Formula & Functional & Remark & Result \\
\hline
AlBa on amorphous Al2O3 & r2SCAN & a learned potential made the glass; this method failed a lab check: effective work function on HfO₂ & eWF 3.27 eV \\
HfSb/amorphous HfO₂ interface & r2SCAN & a learned potential made the glass; this method failed a lab check: effective work function on HfO₂ & eWF 3.71 eV \\
TaSi₃/amorphous ZrO₂ interface & r2SCAN & a learned potential made the glass; this method failed a lab check: effective work function on HfO₂ & eWF 4.00 eV \\
PtSi₃/amorphous HfO₂ interface & r2SCAN & a learned potential made the glass; this method failed a lab check: effective work function on HfO₂ & eWF 3.80 eV \\
Au₃Pt/amorphous HfSiO₄ interface & r2SCAN & a learned potential made the glass; this method failed a lab check: effective work function on HfO₂ & eWF 5.22 eV \\
BaCa on amorphous SiO2 & r2SCAN & a learned potential made the glass & eWF 2.83 eV; work function of the separated electrode 2.43 eV \\
Ba₃Al/amorphous HfO₂ interface & r2SCAN & a learned potential made the glass; this method failed a lab check: effective work function on HfO₂ & eWF 3.20 eV \\
PtTa/amorphous ZrO₂ interface & r2SCAN & a learned potential made the glass; this method failed a lab check: effective work function on HfO₂ & eWF 4.17 eV \\
Ir3Au on amorphous SiO2 & r2SCAN & a learned potential made the glass & eWF 4.86 eV; work function of the separated electrode 5.01 eV; rigid work of separation 0.267 J/m2 \\
Pt₃Pd/amorphous HfO₂ interface & r2SCAN & a learned potential made the glass; this method failed a lab check: effective work function on HfO₂ & eWF 5.10 eV \\
CaHf/amorphous ZrO₂ interface & r2SCAN & a learned potential made the glass; this method failed a lab check: effective work function on HfO₂ & eWF 3.53 eV \\
AuW/amorphous HfO₂ interface & r2SCAN & a learned potential made the glass; this method failed a lab check: effective work function on HfO₂ & eWF 4.49 eV \\
La₃Pt/amorphous Al₂O₃ interface & r2SCAN & a learned potential made the glass; this method failed a lab check: effective work function on HfO₂ & eWF 3.41 eV \\
Au₃Ta/amorphous Al₂O₃ interface & r2SCAN & a learned potential made the glass; this method failed a lab check: effective work function on HfO₂ & eWF 4.52 eV \\
OsRh/amorphous HfSiO₄ interface & r2SCAN & a learned potential made the glass; this method failed a lab check: effective work function on HfO₂ & eWF 4.87 eV \\
La₃Ba/amorphous SiO₂ interface & r2SCAN & a learned potential made the glass & eWF 2.97 eV; work function of the separated electrode 2.29 eV \\
TaSi3 on amorphous HfO2 & r2SCAN & a learned potential made the glass; this method failed a lab check: effective work function on HfO₂ & eWF 3.98 eV \\
Pt₃Tc/amorphous SiO₂ interface & r2SCAN & a learned potential made the glass & eWF 4.93 eV; work function of the separated electrode 5.14 eV; rigid work of separation 0.617 J/m2 \\
Ca₃Pt/amorphous ZrO₂ interface & r2SCAN & a learned potential made the glass; this method failed a lab check: effective work function on HfO₂ & eWF 3.51 eV \\
AlMo/amorphous Al₂O₃ interface & r2SCAN & a learned potential made the glass; this method failed a lab check: effective work function on HfO₂ & eWF 3.71 eV \\
AuNb/amorphous Al₂O₃ interface & r2SCAN & a learned potential made the glass; this method failed a lab check: effective work function on HfO₂ & eWF 4.45 eV \\
Ba₃Be/amorphous HfSiO₄ interface & r2SCAN & a learned potential made the glass; this method failed a lab check: effective work function on HfO₂ & eWF 3.60 eV \\
SrTi/amorphous HfSiO₄ interface & r2SCAN & a learned potential made the glass; this method failed a lab check: effective work function on HfO₂ & eWF 3.58 eV \\
IrTa on amorphous Al2O3 & r2SCAN & a learned potential made the glass; this method failed a lab check: effective work function on HfO₂ & eWF 4.09 eV \\